Simulation summary

Within PBEsol, Zr2TiSi3O12 (P2, monoclinic) is found to have an average distance d_avg from Ti to the 4 nearest atoms of 1.803 Å and an average distance d_avg from Zr to the 4 nearest atoms of 1.978 Å.

TiSn2Si3O12 (P2, monoclinic) was studied in PBEsol, where its average distance d_avg from Ti to the 4 nearest atoms equals 1.801 Å and its average distance d_avg from Sn to the 4 nearest atoms equals 1.941 Å.